Calculated properties

Q: What does DFT (LDA) give for the (100) surface of MnCoZn2 (space group I4/mmm) (7.3 Å film)?
A: The density of states within about 0.2 eV of the Fermi energy is 0.530 states/eV per atom, the spin polarization near the Fermi level is -31.15 % and the maximum atom-resolved spin moment is 3.746 Bohr magnetons.

Q: What does PBEsol0 give for PtTiZrHfS8 (space group P2/m, no. 10)?
A: The median optical transition energy is 4.997 eV.

Task: estimate the PET-OMat-S (machine-learned potential) result for a neutral carbon vacancy (V(C)) (next to 2 Ta and 4 Ti) in ordered TiTa0.5Nb0.5C2 (space group Pmmm, no. 47) (32-atom cell, chemical potentials of the pure elements).
Answer: E_form 0.5 eV

Task: estimate the DFT-HSE06 result for Sn2InCu(110) surface (space group P4/mmm, no. 123) (film 6.8 angstroms in thickness).
Answer: work function Φ 4.2 eV

Task: estimate the DFT-PBEsol result for Al2InNi4Y (space group C2/m, no. 12).
Answer: atomic volume 15 Å3/atom

Task: estimate the DFT-PBEsol result for ZnNi6Hf (space group P-6m2, no. 187).
Answer: heat of formation -0.3 eV per atom

Task: estimate the DFT-PBEsol result for Ba3Zn2NiO6 (space group C2).
Answer: calculated energy gap 0.2 eV

Task: estimate the SOGGA result for substitutional copper on the silicon site (Cu(Si)) in thortveitite-type Sc2Si2O7 (25% Cu doping).
Answer: net spin magnetic moment per cell 2.982 Bohr magnetons and maximum atom-resolved spin moment 1.035 Bohr magnetons

Q: What does DFT-HSE06 give for substitutional bromine on the fluorine site (Br(F)) in WLiF6 (space group Fm-3m, no. 225) (1 in every 24 substituted)?
A: The density of states within about 0.4 eV of the Fermi energy is 0.351 states/eV per atom.

Q: What does DFT-r2SCAN give for GaCoMn (space group I4mm, no. 107)?
A: The lowest q = 0 optical phonon frequency ν_opt (minus sign if imaginary) is 198.5 cm⁻¹.

Q: What does DFT-PBEsol give for TiMnLaGe2 (space group I-4m2, no. 119)?
A: The heat of formation is -0.6 eV per atom.

Q: What does OFR2 give for the (11-20) surface of Zr2GaC (space group R-3m) (9.9 Å film)?
A: The density of states within about 0.2 eV of the Fermi energy is 0.635 states/eV per atom.

Task: estimate the DFT-r2SCAN result for SnPb4S3Te2 (space group I4mm, no. 107).
Answer: atomic volume 30 Å3/atom

Task: estimate the SevenNet-0 (machine-learned potential) result for double perovskite OsCuSr2O6(100) surface (film 5.3 angstroms in thickness).
Answer: E_surf 0.5 J/m²

Q: What does DFT-r2SCAN give for substitutional germanium on the arsenic site (Ge(As)) (site 1 of 4) in ordered Ga0.875Al0.125As (space group Cmm2, no. 35) (1 in every 16 substituted)?
A: The lattice parameter a is 7.989 Å, the lattice constant b is 16.05 Å, the cell parameter along the c axis is 5.682 Å, the doped-site bond distance d_avg, averaged over the 4 nearest neighbours is 2.420 Å and the change in average atomic volume is 0.087 %.

Q: What does MEAM (force field) give for CuPt2(001) surface (space group Pnma, no. 62) (film 8.1 angstroms in thickness)?
A: The E_surf is 1.7 J/m².